Computed values

Compound & Space group & Case & Theory & Remark & Result \\
\hline
Y$_2$AgCu$_4$Ga$_3$ & C222 & - & r²SCAN & - & density of states within about 0.4 eV of the Fermi level 0.503 states/eV per atom \\
AgSnCl$_3$ & R$\bar{3}$ & - & GGA-PBEsol & without LO-TO splitting & highest zone-center phonon frequency 224 cm⁻¹ \\
Pt$_3$S$_2$Se$_2$Te$_2$ & P3m1 & P replacing S (site 2 of 2), substituted fraction x = 1/8 & r2SCAN+D3(BJ) & - & lattice constant a 3.794 Å; lattice constant c 15.09 Å; mean distance from the doped site to its 3 nearest neighbours 2.452 Å; change in volume per atom -1.427 % \\
Fe3PtPdNi7 & Pmm2 & neutral Pt vacancy, 48-atom cell, from the pure elements & GGA-PBEsol & - & formation energy 2.26 eV \\
Ti$_2$Al & P$\bar{6}$2m & - & HSE & doubtful: it includes the strain energy of another functional's geometry & formation energy -0.29 eV per atom \\
(010) Ga$_2$AlP$_3$ surface & Cc & film thickness 5.8 Å & r²SCAN & - & surface energy 1.05 J/m² \\
MgZrCo$_4$ & F$\bar{4}$3m & - & vdW-DF2 & - & density of states within about 0.4 eV of the Fermi level 1.221 states/eV per atom; spin polarisation near the Fermi level -38.91 %; largest spin moment on one atom 0.836 μB \\
ZrMnGe & Pnma & - & PBEsol+SOC & - & density of states within about 0.4 eV of the Fermi level 0.824 states/eV per atom; largest spin moment on one atom 1.954 μB; largest orbital moment on one atom, in size 0.024 μB \\